Calculated properties

r²SCAN linear response predicts that LaFeN₂ (space group P3₁21, No. 152) has an energy width of the spin-wave dispersion from a linear-response (LR) calculation of 343 meV, a Curie-Weiss temperature from linear response of -2109 K and a spin-wave velocity (linear response) of 116.9 km s⁻¹.